## amorphous InGaZnO4 (cooled at 270 K/ps), Zn atom (bonded to 4 O at 1.85 to 2.09 Å), defect-free, quenched sample 2
HSE06 on r2SCAN geometries results
remark: such values missed their lab check; a learned potential made the glass
quadrupole coupling C_Q of ⁶⁷Zn: -40.4 MHz